Q: What does DFT (PBEsol) give for P substituting for N (site 2 of 2) in Hf7TiC6N2 [Cm] (1 in 4) (remark: doubtful: it relaxed to a cell whose proportions differ from the given one's by over 8%)?
A: The density of states within about 0.4 eV of the Fermi level is 0.160 states/eV per atom.